Simulation summary

Task: estimate the r²SCAN result for NiSbAs (space group Pmn2₁, #31).
Answer: L* 82, CIE 1976 a* coordinate -1, color parameter b* 0.00 and chroma C* 1

Q: What does r²SCAN give for Cu₂NiAl (space group P4/mmm, #123)?
A: The L* is 77, the CIE 1976 a* coordinate is -2, the color parameter b* is 1 and the chroma C* is 2.

Task: estimate the r²SCAN result for Sc₃Pt₄Zn₄ (space group Immm, #71).
Answer: L* 82, CIE 1976 a* coordinate -1, color parameter b* 8 and chroma C* 8

Q: What does r²SCAN give for Sc₂CoPt (space group P4/mmm, #123)?
A: The L* is 72, the CIE 1976 a* coordinate is 4, the color parameter b* is -5 and the chroma C* is 6.

Q: What does r2SCAN+rVV10 give for La5S6 (space group C2/m)?
A: The L* is 39, the CIE 1976 a* coordinate is -12, the color parameter b* is -7 and the chroma C* is 14.

Q: What does r²SCAN give for YbPt₂Si₂ (space group I4/mmm, #139)?
A: The L* is 79, the CIE 1976 a* coordinate is 3, the color parameter b* is 15 and the chroma C* is 15.

Task: estimate the r²SCAN result for Zr5Sn3Si (space group P63/mcm).
Answer: L* 76, CIE 1976 a* coordinate 1, color parameter b* 5 and chroma C* 5

Task: estimate the r²SCAN result for NbRhGe (space group Pnma, #62).
Answer: L* 79, CIE 1976 a* coordinate 1, color parameter b* 3 and chroma C* 3

Q: What does r²SCAN give for Mn2Co (space group I4/mmm)?
A: The L* is 78, the CIE 1976 a* coordinate is -2, the color parameter b* is -3 and the chroma C* is 4.

Q: What does r²SCAN give for Pd₆SbAs₂ (space group C2/m, #12)?
A: The L* is 81, the CIE 1976 a* coordinate is 0.00, the color parameter b* is 4 and the chroma C* is 4.

Q: What does r²SCAN give for Pd₈Al₂Te (space group C2/m, #12)?
A: The L* is 79, the CIE 1976 a* coordinate is 0.00, the color parameter b* is 6 and the chroma C* is 6.

Q: What does r²SCAN give for TaNbMo (space group I4mm, #107)?
A: The L* is 80, the CIE 1976 a* coordinate is 2, the color parameter b* is 0.00 and the chroma C* is 2.